Calculated properties

Crystal, Space group, Case, Functional, Remark, Result
gaseous AcOEt⁺, -, "doublet, cation of: ethyl acetate", ωB97X-D3(BJ), -, least positive Hirshfeld charge on one CH3 group 0.13 e; most positive Hirshfeld charge on one CH3 group 0.28 e; Hirshfeld charge on the CH2 group 0.24 e; least positive Hirshfeld charge on one O atom -0.03 e; most positive Hirshfeld charge on one O atom 0.08 e; Hirshfeld charge on the C atom that bears no H 0.30 e
the gas-phase dissociative ionization e⁻ + AlH2(NH3) → AlH(NH3)⁺ + H + 2 e⁻, -, -, PBE0-D3(BJ)//ωB97X-D3(BJ), not checked against measurements, thermochemical threshold energy at 0 K 8.97 eV
clean RuAl(110) slab, -, "C atom (bonded to 2 H, C and S) of intact adsorbed EtSH, coverage 1.00 × 10¹⁴ cm⁻²", RPBE ΔSCF on r2SCAN+rVV10 geometries, "its lab check passed, but had no case like this; at best metastable, as a reacted form is lower", "core-level C 1s binding energy (from the Fermi level, calibrated to one measured line) 285.06 eV"
aqueous cleavage of the Si-H bond of Si(OSiH3)(SiH3)2-H (a cluster model of silicon's native oxide) by F⁻, -, "plus 3 explicit H2O, etchant conc. 1 M, proceeding associatively", r2SCAN-D4/SMD//B3LYP-D4, this method missed its lab check; the change with temperature is unreliable, "log10 of the Eyring rate per bond in s⁻¹ (80 °C, 1 mol/L of etchant) 0.9"
a-Si₂N₂O, -, "reaction Si-O + NH3 → Si-NH2 + H-O of one molecule with one Si-O bond, at a typical Si–O–Si linkage of 122°, breaking bond 1.61 Å, target Si bonded to 3 O and 1 N, leaving O to 2 Si", r2SCAN+rVV10, this method missed its lab check on reaction energies; a learned potential made the glass; other bonds change too; the attacked bond doesn't fully break, "free energy of reaction (each gas at 1 bar, 25 °C) 2.50 eV; free energy of reaction (each gas at 1 bar, 400 °C) 3.17 eV; free energy of reaction (each gas at 1 bar, 900 °C) 4.01 eV"
aqueous silicon nitride etch step in which water breaks the Si-N bond of the model cluster Si(OH)₃-NHSiH₃ with the help of F⁻, -, "explicit solvation by 3 further H2O, 1 mol dm⁻³ etchant, associative mechanism as an alternative to the lowest route found", r2SCAN-D4/SMD//B3LYP-D4, this method missed its lab check; ωB97M-V's Si-N barriers are far below those from measured etch rates, Gibbs energy barrier at 25 °C (largest rise from the reactants or any minimum reached first) 81.0 kJ/mol
"InGaZnO₄ (amorphous, low density, 5.24 g/cm³)", -, "O atom (bonded to 1 In, 1 Ga and 1 Zn; 3.44 Å from the defect) at an O vacancy holding one H (charge +1; as H on metal; the missing O was bonded to 2 Ga and 2 Zn; nearest metals Ga at 1.8 Å, Ga at 1.9 Å, Zn at 2.6 Å, Zn at 3.3 Å and Zn at 3.6 Å)", DFT-r2SCAN, "not checked against measurements; a learned potential made the glass; without the cell's charged background, about 0.2 eV higher per unit of positive charge; with the core hole its sign may differ", initial-state O 1s binding-energy shift (relative to its element's mean in the defect-free film) -0.23 eV; initial-state O 1s binding-energy shift (relative to the same atom without the defect) 0.06 eV
"N dangling bond bonded to two Si, close to the interface of Si₃N₄ on polar GaN faces", -, "1.8 Å into the amorphous Si3N4 from interface 2, the N face, (000-1), of GaN against Si3N4, total charge 0, reaction: among the atoms of N• + H2, a step that breaks N-H and N-H and forms N-H", HISS, one path at one site in one model; an end point may not be fully relaxed; not checked against measurements, reaction energy from separated reactants to separated products -0.26 eV
substitutional Mo on the Hf site in freestanding 1T-HfSe₂ monolayer, -, -, rev-vdW-DF2, depends on the cell's size; not checked against measurements, formation energy when neutral (from bcc Mo and hcp Hf) 3.52 eV
Ruddlesden-Popper Sr5Ti4O13, -, "(001) film at +2% biaxial strain, space group Cmc21, the ideal Ruddlesden-Popper cell's axes a ≤ b, single domain at 0 K and fixed strain", r2SCAN+rVV10 with PBEsol's Born charges and ε∞, "this method missed its lab check; the cell is polar, so this may be a frozen ferroelectric's response", lowest principal static permittivity 34.6; middle principal static permittivity 61.1; highest principal static permittivity 109
"HfO₂(1̄11) (monoclinic, fluorinated surface, 18.3 F/nm²)", -, "reaction Hf* + 4 F* + 3 Zn(C2H5)2(g) → Hf vacancy + HfF(C2H5)3(g) + 3 ZnF(C2H5)(g) at a top Hf atom (originally bonded to already come out onto the surface, 6.3 Å from its site, and has 6 F), surface: rebuilt, cell area: 1.31 nm²", rev-vdW-DF2//r2SCAN+rVV10, "r2SCAN+rVV10 missed its lab check on which materials etch; the surface has many rebuilt forms, and lower ones may exist; the surface is metastable, as it has a lower form", overall reaction energy per atom removed 5.73 eV
rutile TiO2, P42/mnm, Pb on Ti's site, DD-RSH-CAM, this charge state isn't settled, "distance from the Pb atom to its nearest neighbour, O (charge +2) 2.08 Å; displacement of the Pb atom from the lattice site (charge +2) 0.11 Å; distance from the Pb atom to its nearest neighbour, O (charge 0) 2.11 Å; displacement of the Pb atom from the lattice site (charge 0) 0.00 Å; distance from the Pb atom to its nearest neighbour, O (charge -2) 2.27 Å; displacement of the Pb atom from the lattice site (charge -2) 0.01 Å"
the reaction MoO2I2(g) + CH3OH(g) → Mo(s) + HCHO(g) + O2(g) + 2 HI(g), -, -, ωB97M(2) with measured sublimation enthalpies, the same calculation in ωB97M-V missed its lab check, reaction enthalpy at 298 K 5.90 eV
reaction Rh(cod)(Cp)* + O* → Rh(cyclo[CCHCHCHCH])(cod)* + OH* on Rh(111) precovered with 7.6 O per nm², -, "1.57 nm² cell, cod: 1,5-cyclooctadiene", optB88-vdW//rev-vdW-DF2, "the same calculation in rev-vdW-DF2 missed its lab check on clean surfaces' barriers; the layer rearranges into a higher form than its reference, and a lower one may exist; the search may have missed a lower arrangement of the layer; the clean surface's cell may differ in width", "energy of the transition state less that on the clean surface, both relative to the gas 0.28 eV"
RuAl₂, I4/mmm, crystal structure from r2SCAN, DFT-r2SCAN, "its Fermi surface is small, so slight doping could change this greatly; it has a gap, or nearly one, in some functional, so may be no metal", ballistic conductance per area (across the (001) plane) 0.0214 ×10¹⁵ S/m²; ballistic conductance per area (across the (100) plane) 0.0175 ×10¹⁵ S/m²; ballistic conductance per area (across the (110) plane) 0.0172 ×10¹⁵ S/m²; ballistic conductance per area (across the (101) plane) 0.0180 ×10¹⁵ S/m²; ballistic conductance per area (across the (111) plane) 0.0176 ×10¹⁵ S/m²
polar orthorhombic (Pca21) Hf0.5Zr0.5O2 with Ca on 3.12% of the cation sites and compensating vacancies on 1.56% of the O sites, -, "(001) film at -2% biaxial strain, one quasi-random Zr16Hf15CaO63 cell, uniform polarization reversal with oxygen crossing the cation planes, through Pbcm", HSE06 on r2SCAN+rVV10 geometries, -, calculated band gap (at the transition state) 4.91 eV
short-circuited thin-film capacitor of (001)-oriented P4mm PbTiO₃ contacted by the SrO planes of two SrRuO₃(001) electrodes, -, "17 cation planes thick, ending in TiO2, cubic perovskite SrRuO3 strained to fit the film, abrupt single-domain model, with Zr in place of all the outermost cations at its top interface, polarized away from the top interface", r2SCAN+rVV10, "not checked against measurements; carriers spilled into the film in r2SCAN+rVV10, so barriers and fields reflect a pinned band edge, not the interface", out-of-plane zero-field polarization of the structure in the film's middle 67.9 μC/cm²
reaction Ti(CH3)2Cp2(g) + 2 SiCl4(g) + 8 H2(g) → TiSi2(s) + 6 C2H4(g) + 8 HCl(g), -, -, CCSD(T) with measured sublimation enthalpies and rev-vdW-DF2's formation energy of the solid, -, reaction enthalpy at 298 K 6.78 eV
amorphous SiO2 with 4.1 OH per nm², -, "reaction [C6H4N3]* + HfCl4 → Cl* + [C6H4N3]HfCl3 at a full inhibitor layer of benzotriazole (bound by benzotriazole + OH* → C6H4N3* + H2O; 2.1 per nm²), less one molecule per cell,, 1.45 nm² cell", ωB97M-V//r2SCAN+rVV10, not checked against measurements; one patch of a glass that a learned potential made; the reference layer relaxed to a lower form; the slab has a lower form, reaction energy (from the separated reactants to the adsorbed products) -0.39 eV; reaction energy (from the separated reactants to the separated products) 0.63 eV
CH₂CNC* dissociation into CH₂C* and CN* on Ir(111), -, -, r2SCAN+rVV10//rev-vdW-DF2, not checked against measurements, reaction energy (each species adsorbed separately) -0.51 eV
CoSi, P2₁3, "Si randomly substituted for Co, defect-to-lattice-site ratio 3.1:100, corresponding to 6% of the cobalt positions", DFT-PBEsol, -, density of states at the Fermi level 0.39 states/(eV atom)
P on the Si site at the coincidence interface between tetragonal MoSi₂(110) and Ti-terminated TiN(111), -, "A = 0.71 nm² per solute, coincidence lattice of 4:9 surface meshes, azimuthal rotation 0.1°, TiN strained by 0.9% and 0.6%", DFT-r2SCAN, "this method missed its lab check; an idealized interface, with no sites tried inside the TiN; the conductor would break within itself first", Rice-Wang change in the work of separation per solute atom (negative if embrittling) (solute on the MoSi2 fracture surface) 0.23 eV; change in the work of separation per area (solute on the MoSi2 fracture surface) 0.05 J/m²
wurtzite AlN alloyed with La at 33.3% of the cation sites, -, "(0001) film, εxx = εyy = +3%, single SQS cell (Al₃₂La₁₆N₄₈), single ferroelectric domain", DFT-r2SCAN, not checked against measurements, elastic constant C11 158 GPa; elastic constant C12 82 GPa; elastic constant C13 94 GPa; elastic constant C33 216 GPa; elastic constant C44 51 GPa
free pair of neutral aluminum and niobium atoms, -, "lowest electronic state found, head-on collision, vs. center-of-mass energy", scalar-relativistic MP2, not checked against measurements, distance of closest approach (at 30 eV) 1.287 Å; distance of closest approach (at 100 eV) 1.010 Å; distance of closest approach (at 3000 eV) 0.3367 Å